First-principles data

PET-MAD-S 1.6 (machine-learned potential) predicts that KLiZrF₆ (P312, No. 149) has a C44 of 16.64 GPa, a Poisson's ratio from the Hill-averaged bulk and shear moduli of 0.284, a polycrystalline P-wave velocity of 4.139 km s⁻¹, a S-wave velocity of the polycrystalline material of 2.274 km s⁻¹ and a θD from elastic constants of 300.0 K. PET-OMat-S (machine-learned potential) predicts that Ba2AgN (R3m) has a C44 of 14.68 GPa, a Poisson's ratio from the Hill-averaged bulk and shear moduli of 0.312, a polycrystalline P-wave velocity of 2.897 km s⁻¹, a S-wave velocity of the polycrystalline material of 1.513 km s⁻¹ and a θD from elastic constants of 161.7 K.